First-principles data

Task: estimate the DD-RSH-CAM result for vanadium substituting for zinc in sphalerite TeZn (remark: spin-orbit coupling matters here, and is left out; less sure for a partly filled d or f shell; this method missed its lab check).
Answer: (0/+1) donor level above the valence band 0.48 eV and donor ionization energy (0/+1) 2.32 eV

Q: What does DFT-HSE06 give for platinum substituting for boron in BN (F$\bar{4}$3m) (atoms exchanged with reservoirs of the pure elements) (remark: a hybrid suits this metal reservoir poorly; not checked against measurements)?
A: The defect formation energy ΔH$_D$,q (q = -2, E$_F$ = E$_V$) is 21.38 eV.

Q: What does harmonic transition-state theory on rev-vdW-DF2 give for CH$_3$CH(CH$_3$)OH* → CH$_3$CH(CH$_3$)O* + H* on Ir(111) already carrying 7.8 × 10¹⁴ CO/cm² (1.03 nm² of surface per periodic cell) (remark: this method missed its lab check on clean surfaces' barriers; the layer rearranges into a higher form than its reference, and a lower one may exist; may be too fast, as any rise to the separated fragments isn't counted)?
A: The 200 °C forward rate constant, log10(k/s⁻¹) is 6.1, the 300 °C forward rate constant, log10(k/s⁻¹) is 7.2 and the 400 °C forward rate constant, log10(k/s⁻¹) is 8.0.

Task: estimate the PBEsol on r2SCAN geometries result for Be solute in MoP (P$\bar{6}$m2) (chemical-potential range limited by precipitation of the pure elements or by vacancies forming spontaneously, without other compounds as competing phases) (remark: the same calculation in r2SCAN missed its lab check).
Answer: Mo-rich equilibrium activation enthalpy of diffusion via V_P, with its most stable site as the zero of energy 3.80 eV and activation energy for P-vacancy-mediated diffusion at equilibrium under P-rich conditions, referenced to the most stable site 5.70 eV

Task: estimate the LC-ωPBE-D3(BJ)/SMD//B3LYP-D4 result for the aqueous oxidation of the Si-Si bond of SiF3-SiH2CH3 (a cluster model of carbon-doped silicon) by H2O2 (3 extra explicit H2O, [etchant] = 1 M, multistep oxidation pathway) (remark: this method missed its lab check).
Answer: overall free-energy barrier ΔG‡ (25 °C, largest climb from the reactants or any earlier minimum) 86.9 kJ mol⁻¹ and log₁₀(k$_{TST}$/s⁻¹) per bond (25 °C, [etchant] = 1 M) -2.4

Task: estimate the HSE06 (relaxed in HSE06) result for an H at an O vacancy site in amorphous Sn Zn oxide with Sn and Zn in the atomic ratio 2:1 (E$_F$ − E$_{CBM}$ = 0, vs. ½O$_2$ and ½H$_2$) (remark: a learned potential made the glass; not checked against measurements; some of its traps are shallow in r2SCAN, and may ionise in a larger cell; at some sites another trap is over 1 eV lower).
Answer: σ of the defect formation energy E^f over all sampled sites for q = -1 0.74 eV

Q: What does r2SCAN molecular dynamics give for the recoil ejection of N from the surface of clean GaN(10$\bar{1}$0) surface (nitrogen at a depth of 0.91 Å from the slab's highest atom, attached through 4 N–Ga bonds, recoiling perpendicularly outward, 0 K, 0.99 nm² cell) (remark: not checked against measurements)?
A: The estimated residual outward kinetic energy of N after escape, for a recoil energy of 9.16 eV is 0.11 eV and the estimated residual outward kinetic energy of N after escape, for a recoil energy of 11.72 eV is 3.08 eV.

Task: estimate the DFT-HSE06 result for Cl on O's site next to Nb on Zr's site in monoclinic ZrO2 (P21/c) (charge +1, spin 1/2, on the O site with 3 Zr at a mean 2.09 Å, about C1 symmetry, nucleus: O with 1 Nb at 2.03 Å and 3 Zr at 2.16 to 2.29 Å, 2.03 Å from the atom with the most spin).
Answer: smallest-magnitude principal value of the ¹⁷O hyperfine tensor 5.89 MHz, ¹⁷O HFC principal value A$_{ii}$ (second largest in magnitude) 7.27 MHz, ¹⁷O principal hyperfine coupling constant (largest in magnitude) -17.6 MHz and core-polarization contribution to the ¹⁷O isotropic hyperfine coupling constant 4.61 MHz

Q: What does HSE06 ΔSCF on r2SCAN+rVV10 geometries give for a C atom (in C8H25N4Sn; bonded to 3 H and N; C-N 1.45 Å; one of 6 alike) of reacted Sn(NMe2)4 (turned into C8H25N4Sn (with H from the slab, on Hf and O)) on hydroxyl-terminated monoclinic HfO$_2$ ($\bar{1}$11) (terminal OH: 2.3 nm⁻², bridging OH: 2.3 nm⁻², H$_2$O: 2.3 nm⁻²) (at a coverage of 0.76/nm²) (remark: its lab check passed, but had no case like this; other products may be lower)?
A: The E$_B$(C 1s) (adsorbate-free surface E$_{vac}$ = 0, calibrated to one experimental line) is 290.26 eV.

Task: estimate the RPBE//r2SCAN+rVV10 result for the etch step (*N)2(*NH)SiF + HF(g) → (*N)(*NH)SiF2 + *NH (HF breaking the Si-N back bond (to *N), with a neighbouring group of the surface as the proton's relay) on amorphous Si3N4 with 4.3 NH2 and 4.3 NH per nm² (at the Si that starts bonded to F at 1.61, N at 1.70, N at 1.78 and N at 1.82 Å, whose 1.82 Å bond breaks, 1.16 nm² cell) (remark: not checked against measurements; one patch of a glass that a learned potential made; one site of one small amorphous model; the surface is metastable, as it has a lower form).
Answer: ΔE$_{ads}$ prior to reaction (< 0 when bound) -0.34 eV and reaction energy ΔE at the best site identified (product minus isolated reactants) -1.71 eV

Q: What does r2SCAN ΔSCF on r2SCAN+rVV10 geometries give for a surface W atom (bonded to 10 W, and to 2 Cl of the adsorbate; 0.1 Å above the adsorbate-free surface's top heavy atom) beside the adsorbed product of the step TiCl2* → TiCl* + Cl* (earlier: TiCl4 dissociates at its bond to Cl, then the fragment gives Cl to the face) on bare W(110) (coverage 0.88 per nm²) (remark: its lab check passed, but had no case like this; the product may have lower forms)?
A: The W 4f7/2 core-level binding energy relative to E$_F$ (calibrated against one experimental peak) is 31.38 eV, the binding energy offset of the tungsten 4f7/2 photoemission peak from the substrate's own peak is -0.01 eV, the initial-state W 4f7/2 chemical shift referenced to the substrate signal is 0.21 eV and the W 4f7/2 XPS shift due to final-state effects, measured from the substrate's own peak is -0.22 eV.

Task: estimate the rev-vdW-DF2 result for the reaction Rh(acac)(CO)2* → Rh(CH3C(O)CHC(CH2)O)(CO)2* + H* on Rh(211) precovered with 7.9 O per nm² (1.78 nm² cell, acac: acetylacetonate) (remark: this method missed its lab check on clean surfaces' barriers; the layer rearranges into a higher form than its reference, and a lower one may exist).
Answer: transition-state energy relative to the gas-phase reactant -0.59 eV

Task: estimate the B2GP-PLYP-D3(BJ)//ωB97X-D3(BJ) result for the gas-phase dissociative ionization e⁻ + MgCl(NiPr2) → Mg(NiPr2) + Cl⁺ + 2 e⁻ (remark: not checked against measurements).
Answer: thermodynamic threshold (T = 0 K) 17.79 eV

Q: What does r2SCAN-D4/SMD//B3LYP-D4 give for aqueous-phase Si–O bond breaking by OH⁻ in the Si(OH)$_3$-OC$_2$H$_5$ cluster modelling deposited SiO$_2$ (3 extra explicit H2O, [etchant] = 1 M, associative pathway) (remark: this method missed its lab check)?
A: The free energy of the pre-reaction complex with respect to the isolated reactants at 25 °C is -14.5 kJ mol⁻¹, the activation free energy from the separated reactants to the first transition state (Si–O bond formation) at 25 °C is 34.9 kJ mol⁻¹, the G(adduct intermediate) − G(separated reactants) at 25 °C is 13.0 kJ mol⁻¹, the ΔG‡(TS2) with respect to the separated reactants for Si–O bond scission at 25 °C is 28.6 kJ mol⁻¹ and the G$_{rel}$ of the product complex (25 °C, reference: infinitely separated reactants) is -20.0 kJ mol⁻¹.

Task: estimate the DFT-PBEsol result for the band of the Si-H stretch of SiH bonded to three Si (the lower in wavenumber of 2 such; one mode per cell) at the reacting site after the step Si-H* + Hf(NEt2)4 → Si-Hf(NEt2)3* + HNEt2 on H-saturated Si(100)-2×1 (two H per dimer, one on each Si) (cell covering 1.2 square nanometres) (remark: the product may have lower forms).
Answer: average bond length for the stretching mode 1.511 Å

Q: What does DFT-r2SCAN give for C_In substitutional defect at a 90° Shockley partial with In core in InP (F$\bar{4}$3m) (Burgers vector 1/6⟨112⟩, line along ⟨110⟩, glide plane (111), core structure: glide set, with the double-period reconstruction, one defect per 16.7 Å of line)?
A: The nearest-neighbor distance of C in bulk, q = +1 is 1.99 Å and the net charge on the carbon atom from Löwdin population analysis, for the bulk defect with total charge +1 is -0.42 e.